Computed values

GGA-PBE predicts that ScYSi2O7 [C2/c] (C2 ordered phase, 33% dissimilar pairs) (remark: doubtful: it includes the strain energy of another functional's geometry) has an energy relative to the C2 order with 100% unlike pairs of 19.83 meV/atom.